Calculated properties

Compound  Space group  Case  Functional  Remark  Result
scandium niobium gallium antimonide ScNbGa2Sb2  Amm2  (0 1 0) surface plane, 5.9 Å thick film  PBE  doubtful  N(E) within ~0.2 eV of EF 0.622 states/eV per atom
intermetallic CoRhAl2  P4/mmm  -  r²SCAN+rVV10  -  N(E) within ~0.2 eV of EF 0.269 states/eV per atom; mean Fermi velocity ⟨vF⟩ 4.845 10⁵ m/s; spin polarization near EF 48.47 %; highest spin magnetic moment among all atomic sites 0.649 μ_B
Nb2CN(1 0 0) surface  Imm2  6.0 Å thick film  PBEsol  -  N(E) within ~0.2 eV of EF 0.602 states/eV per atom
α-Sr2VO4(0 0 1) surface  I4/mmm  12.8 Å thick film  PBEsol  -  N(E) within ~0.2 eV of EF 0.373 states/eV per atom; spin polarization near EF 83.67 %; highest spin magnetic moment among all atomic sites 0.695 μ_B
CsCl-type LiAg  Pm-3m  (110) surface, 11.1 Å film  PW91  -  N(E) within ~0.2 eV of EF 0.298 states/eV per atom
IrO2  P42/mnm  (001) surface, 7.9 Å film  PBEsol  -  N(E) within ~0.2 eV of EF 0.857 states/eV per atom
intermetallic PtAu(10-10) surface  R-3m  4.1 Å thick film  PBEsol  -  N(E) within ~0.2 eV of EF 0.985 states/eV per atom
LaRu2P2  I4/mmm  -  r²SCAN  -  N(E) within ~0.2 eV of EF 0.452 states/eV per atom
alpha-iron(1 1 1) surface  -  7.2 Å thick film  WC  -  N(E) within ~0.2 eV of EF 1.297 states/eV per atom; spin polarization near EF 11.77 %; highest spin magnetic moment among all atomic sites 2.657 μ_B
intermetallic TaCo2Cu(11-20) surface  P3m1  8.0 Å thick film  r²SCAN  -  N(E) within ~0.2 eV of EF 0.907 states/eV per atom; spin polarization near EF -25.97 %; highest spin magnetic moment among all atomic sites 1.945 μ_B
ruthenium  -  slab cut parallel to the (0001) plane, thickness ≈ 8 Å  vdW-DF  -  N(E) within ~0.2 eV of EF 1.233 states/eV per atom
L12-ordered Fe3Pd(1 1 1) surface  -  4.2 Å thick film  r²SCAN+rVV10  -  N(E) within ~0.2 eV of EF 1.074 states/eV per atom; spin polarization near EF -67.71 %; highest spin magnetic moment among all atomic sites 3.025 μ_B
intermetallic SrAl4(1 0 0) surface  I4/mmm  8.8 Å thick film  PBE+D3  doubtful  N(E) within ~0.2 eV of EF 0.409 states/eV per atom
nickel monosilicide  Pmmn  -  PBE  -  N(E) within ~0.2 eV of EF 0.273 states/eV per atom; mean Fermi velocity ⟨vF⟩ 5.838 10⁵ m/s
gamma′-Cu3Al(1 0 0) surface  -  4.2 Å thick film  LDA  -  N(E) within ~0.2 eV of EF 0.453 states/eV per atom
tantalum palladium sulfide Ta2PdS6  C2/m  -  LDA  doubtful: the k-mesh, or the interpolation on it, may be too coarse  N(E) within ~0.2 eV of EF 0.148 states/eV per atom
Ti3Pb  P63/mmc  (0001) surface, 4.7 Å film  PBE  -  N(E) within ~0.2 eV of EF 1.959 states/eV per atom
alpha′-Ag3In(1 1 1) surface  Pm-3m  9.8 Å thick film  r²SCAN+D4  -  N(E) within ~0.2 eV of EF 0.413 states/eV per atom
intermetallic AuCuSn2(0 1 0) surface  Pnnm  14.4 Å thick film  WC  -  N(E) within ~0.2 eV of EF 0.424 states/eV per atom
FeB-type zirconium monosilicide(1 0 0) surface  -  3.5 Å thick film  PBEsol  -  N(E) within ~0.2 eV of EF 0.915 states/eV per atom
alpha-Sn  Fd-3m  (111) surface, 18.8 Å film, hydrogen-capped  PBEsol  doubtful  N(E) within ~0.2 eV of EF 0.026 states/eV per atom
NiAs-type nickel bismuthide(10-10) surface  -  7.1 Å thick film  LDA  -  N(E) within ~0.2 eV of EF 0.944 states/eV per atom
titanium iridium silicide TiIrSi2  Pmc21  -  LDA+SOC  -  N(E) within ~0.2 eV of EF 0.619 states/eV per atom
RuAsN(1 0 0) surface  Pmn21  5.7 Å thick film  PBEsol  -  N(E) within ~0.2 eV of EF 0.379 states/eV per atom
silver  -  slab cut parallel to the (0001) plane, thickness of about 7 Å, with substitution of the outermost Ag by Cu  PBE+D4  doubtful  N(E) within ~0.2 eV of EF 0.350 states/eV per atom
hafnium zirconium nitride Hf4ZrN5  Immm  -  PBEsol  -  N(E) within ~0.2 eV of EF 0.284 states/eV per atom
intermetallic IrPt  -  slab cut parallel to the (010) plane, thickness ≈ 8 Å  r²SCAN  -  N(E) within ~0.2 eV of EF 1.275 states/eV per atom
TiGeSi  P21/c  (010) surface, 7.3 Å film  PBE  -  N(E) within ~0.2 eV of EF 0.777 states/eV per atom
hafnium titanium molybdenum carbide Hf2TiMoC4  C2/m  (0 1 0) surface plane, 6.3 Å thick film  PBEsol  -  N(E) within ~0.2 eV of EF 0.404 states/eV per atom
iron palladium(11-20) surface  R-3m  4.1 Å thick film  PBE  -  N(E) within ~0.2 eV of EF 1.039 states/eV per atom; spin polarization near EF -62.67 %; highest spin magnetic moment among all atomic sites 3.039 μ_B
intermetallic HfPd2  I4/mmm  -  PBEsol  -  N(E) within ~0.2 eV of EF 0.625 states/eV per atom
zirconium titanium telluride ZrTiTe4  P2/m  isolated sheet, 2L  PBE+D3(BJ)  doubtful: the k-mesh, or the interpolation on it, may be too coarse  N(E) within ~0.2 eV of EF 0.342 states/eV per atom